First-principles data

## niobium gallium carbide MAX phase, Si_Ga center, 1 in every 8 substituted
HSE results
density of states within about 0.4 eV of the Fermi level: 0.316 states/eV per atom

## MgIn4GaO8 (magnesium indium gallium oxide) [R3m]
GGA-PBEsol results
density of states within about 0.4 eV of the Fermi level: 0.087 states/eV per atom
energy of mixing from MgGa5O8 and MgIn5O8 in the F-43m structure: 13.30 meV/atom

## In2Se [P63/mmc], neutral In vacancy, 24-atom cell
optB88-vdW results
density of states within about 0.4 eV of the Fermi level: 0.163 states/eV per atom

## Pt5NiAl9 [P3m1]
vdW-DF3-opt2 results
density of states within about 0.4 eV of the Fermi level: 0.207 states/eV per atom

## intermetallic Ru2Al3 [I4/mmm], Cu_Al center (next to 6 Al and 8 Ru), 1 in every 15 substituted
LDA results
density of states within about 0.4 eV of the Fermi level: 0.397 states/eV per atom

## Mo3ZrS7Cl [P1], pair in the middle configuration
r²SCAN-L results
density of states within about 0.4 eV of the Fermi level: 0.183 states/eV per atom

## Rh4Cu2B3 [Amm2], neutral Rh vacancy (site 2 of 4), 36-atom cell
GGA-PBEsol results
density of states within about 0.4 eV of the Fermi level: 0.324 states/eV per atom

## Zr3AgZn2 [P4/mmm], Hf substituting for Zr (13-fold site), 1 in 12
WC results
density of states within about 0.4 eV of the Fermi level: 0.867 states/eV per atom

## Zr4S5SeTe2 [Pm], Br_S center (site 5 of 5), 1 in every 15 substituted
r²SCAN-L results
density of states within about 0.4 eV of the Fermi level: 0.310 states/eV per atom

## intermetallic PdSn2 [Fm-3m], neutral O_i center, 24 atoms per supercell
vdW-DF3-opt1 results
density of states within about 0.4 eV of the Fermi level: 0.390 states/eV per atom

## intermetallic V4Ni2Pd [Cmmm]
r²SCAN results
density of states within about 0.4 eV of the Fermi level: 1.036 states/eV per atom
energy of mixing from V4Ni3 and V4Pd3 in the P6/mmm structure: 7.22 meV/atom

## AlTa4C3 MAX phase, P_C center (site 2 of 2), 16.7% P doping
GGA-PBEsol results
density of states within about 0.4 eV of the Fermi level: 0.329 states/eV per atom

## Hf2WIrO8 (hafnium tungsten iridium oxide) [Cmm2], neutral Va_Hf center (site 2 of 2), 24 atoms per supercell
AM05 results
density of states within about 0.4 eV of the Fermi level: 0.418 states/eV per atom

## Ru4Zn2SnGe [P4/mmm], Pb substituting for Sn, 1 in 4
GGA-PBEsol results
density of states within about 0.4 eV of the Fermi level: 0.922 states/eV per atom

## NbMo2CrC2 (niobium molybdenum chromium carbide) [P3m1], Zr_Nb center, 1 in every 4 substituted
r²SCAN+SOC results
remark: doubtful: the average over energy may be far from the value at the Fermi level itself, and can even change the other way
density of states within about 0.4 eV of the Fermi level: 0.553 states/eV per atom

## Ti2VMoC4 (titanium vanadium molybdenum carbide) [R3m]
HISS results
density of states within about 0.4 eV of the Fermi level: 0.301 states/eV per atom

## GaIn3Te3S [P1]
GGA-PBEsol results
density of states within about 0.4 eV of the Fermi level: 0.399 states/eV per atom

## intermetallic InAl5 [P4/mmm], Zn_Al center (site 1 of 3), 1 in every 20 substituted
r²SCAN+SOC results
remark: doubtful: the k-mesh, or the interpolation on it, may be too coarse
density of states within about 0.4 eV of the Fermi level: 0.364 states/eV per atom

## intermetallic Sr2Ag3AlSn4 [P-4m2], neutral Al_Sn center (site 3 of 3), 30 atoms per supercell
r²SCAN+rVV10+SOC results
density of states within about 0.4 eV of the Fermi level: 0.277 states/eV per atom

## manganese aluminum [Pm-3m], Pt_Mn center, 6.25% Pt doping
LDA (VWN) results
density of states within about 0.4 eV of the Fermi level: 1.130 states/eV per atom
spin polarisation near the Fermi level: -57.69 %
net spin moment of the cell: 28.11 μB
largest spin moment on one atom: 2.177 μB

## TaZr7C4N4 [Pm], neutral Va_N center (site 3 of 4), 32 atoms per supercell
GGA-PBEsol results
density of states within about 0.4 eV of the Fermi level: 0.322 states/eV per atom

## intermetallic Hf6PtAl2 [P-62m]
WC results
density of states within about 0.4 eV of the Fermi level: 0.866 states/eV per atom

## intermetallic La4Pt [I4/m]
optB88-vdW results
density of states within about 0.4 eV of the Fermi level: 1.415 states/eV per atom

## T′-lanthanum copper oxide, Cd_La center, 1 in every 10 substituted
r²SCAN+SOC results
density of states within about 0.4 eV of the Fermi level: 0.433 states/eV per atom